Q: What does DFT (r2SCAN) give for the Cd3S2Te (010) surface (space group Fdd2) (6.4-Å-thick slab)?
A: The E_surf is 0.4 J/m².

Task: estimate the DFT (PBEsol) result for As3La2Pd4Te (space group P-4m2).
Answer: near-Fermi-level density of states (DOS, window half-width ≈ 0.4 eV) 0.465 states/eV per atom